MgCdZnS3 in Cm by r2SCAN meta-GGA → minimum optical phonon frequency ω_min at the Γ point (imaginary modes negative) 66.25 cm^-1, directionally averaged lattice thermal conductivity κL at 300 K 9.689 W/m·K, direction-averaged lattice contribution to the thermal conductivity at 300 K with every element isotopically pure 9.955 W/m·K
YHBrI in P63mc, -1% uniaxial strain along [0001] by HSE06+D3 → calculated energy band gap 4.08 eV
PbZn2SeTe2 in Cm, on the lattice of PbCd2SeTe2 by r2SCAN meta-GGA → calculated minimum direct band gap 1.557 eV
NaAlSe2 in C2, -2.4% uniaxial strain along [010] by MACE-MPA-0 (machine-learned potential) → energy relative to the unstrained structure 1.348 meV atom⁻¹, σ (uniaxial, tension positive) -0.489 GPa
CsAuH2 in R-3m by HSE06 hybrid DFT → ΔHf -0.27 eV/atom
Ca5OSe4 in I-4m2 by DFT (PBEsol) → GH 8.84 GPa, E_VRH 24.81 GPa, single-crystal elastic constant C11 71.30 GPa, single-crystal elastic constant C12 37.64 GPa, single-crystal elastic constant C13 31.09 GPa
Ta2WNb2C5 in P3m1 by HSE06 hybrid DFT → calculated energy band gap 0.00 eV
AlHfIr2 in Fm-3m, on the lattice of MgHfIr2 by rev-vdW-DF2 → electronic DOS in a window of about ±0.2 eV centered on the Fermi energy 0.931 states/eV per atom, average Fermi velocity 2.997 10⁵ m/s
Cd3HgSb4As3P in R3m by MACE-MPA-0 (machine-learned potential) → bulk elastic modulus 20 GPa
Rb2K2Au4SeS3 in Imm2 by r2SCAN meta-GGA → volume per atom 29.7 A^3/atom
Mg3Hf3Ir3InGa2 in Imm2 by DFT (PBEsol) → bulk elastic modulus 152 GPa
Hf2ZrGa3Al6 in Fmmm, +1.6% biaxial strain in the (001) plane by HSE06 hybrid DFT → minimum optical phonon frequency ω_min at the Γ point (imaginary modes negative) 69.93 cm^-1